DFT results

LiLa2O3H (space group Immm, orthorhombic), (010) slab, film thickness 3.7 Å by N12-SX -> E_vac − E_VBM 5.23 eV
In2B2As3Sb (space group Cm, monoclinic), (010) slab, film thickness 3.7 Å by PBEsol -> E_vac − E_VBM 4.96 eV